{"formula": "Li2ZnSnS4", "sg": "I-4", "xc": "DFT (PBEsol)", "cell volume per atom [A^3/atom]": 21.1}
{"formula": "W2SSe3", "sg": "P3m1", "xc": "rev-vdW-DF2", "cell volume per atom [A^3/atom]": 20.2}